| crystal | symmetry | method | remark | result |
|---|---|---|---|---|
| Na$_2$ZnSnO$_4$ | #20 | DFT (r2SCAN) | doubtful: it includes the strain energy of another functional's geometry | enthalpy of formation -1.76 eV per atom |
| ordered GaAs$_{0.875}$P$_{0.125}$ | #156 | DFT (r2SCAN) | - | computed lowest direct bandgap 1.012 eV |